Calculated properties

- Ti6Al2N in P-3m1: optB88-vdW density of states within about 0.4 eV of the Fermi level 1.010 states/eV per atom
- hexagonal dihafnium sulfide in P6_3/mmc, palladium on the hafnium site (Pd_Hf), 6.25% Pd doping: DFT (PBEsol) density of states within about 0.4 eV of the Fermi level 0.514 states/eV per atom
- tetragonal Cu3Sn in I4/mmm: HSE03 density of states within about 0.4 eV of the Fermi level 0.227 states/eV per atom
- BaAu2GaGe in I-4m2, In substituting for Ga, 20% In: PBEsol+D3 density of states within about 0.4 eV of the Fermi level 0.484 states/eV per atom
- trigonal MnFe in P-3m1: WC density of states within about 0.4 eV of the Fermi level 1.130 states/eV per atom
- trigonal Ag2Cu in P3m1, platinum on the silver site (Pt_Ag) (site 6 of 6), 1 out of 24: hybrid DFT (HSE06) density of states within about 0.4 eV of the Fermi level 0.226 states/eV per atom
- tetragonal TiTaSn4 in I4/mcm, zirconium on the tantalum site (Zr_Ta), 1 out of 4: hybrid DFT (HSE06) density of states within about 0.4 eV of the Fermi level 0.468 states/eV per atom
- orthorhombic Y3Ir2Pd in Cmmm, neutral palladium-on-yttrium antisite defect (Pd_Y) (8-fold site), 24-site supercell: optB88-vdW density of states within about 0.4 eV of the Fermi level 0.476 states/eV per atom
- tetragonal PtAg8 in I4/mmm, lithium on the silver site (Li_Ag) (next to 10 Ag and 2 Pt), 1 out of 24: DFT (PBEsol) density of states within about 0.4 eV of the Fermi level 0.242 states/eV per atom
- rhombohedral Li2NbOsO6 in R-3: vdW-DF-C09 (remark: not the ground state) density of states within about 0.4 eV of the Fermi level 0.468 states/eV per atom, spin polarisation near the Fermi level 12.73 %, largest spin moment on one atom 0.772 μB
- monoclinic CrW7B8 in C2: DFT (r2SCAN) density of states within about 0.4 eV of the Fermi level 0.352 states/eV per atom, energy of mixing from CrB and WB in the I41/amd structure 4.879 meV/atom
- D022 TaPd3, rhenium on the palladium site (Re_Pd) (site 2 of 2), 6.67% Re doping: r²SCAN+SOC density of states within about 0.4 eV of the Fermi level 0.522 states/eV per atom
- SnS in Amm2: HSEsol density of states within about 0.4 eV of the Fermi level 0.034 states/eV per atom
- tetragonal V3B2 in P4/mbm, indium on the vanadium site (In_V) (6-fold site), 1 out of 18: DFT (PBEsol) density of states within about 0.4 eV of the Fermi level 0.451 states/eV per atom
- rhombohedral Nb6Fe7 in R-3m, hafnium on the niobium site (Hf_Nb) (8-fold site), 4.17% Hf doping: DFT (r2SCAN) density of states within about 0.4 eV of the Fermi level 0.897 states/eV per atom, spin polarisation near the Fermi level 11.13 %, net spin moment of the cell 58.73 μB, largest spin moment on one atom 2.734 μB
- cubic V6MnIn in Pm-3: DFT (LDA) density of states within about 0.4 eV of the Fermi level 1.010 states/eV per atom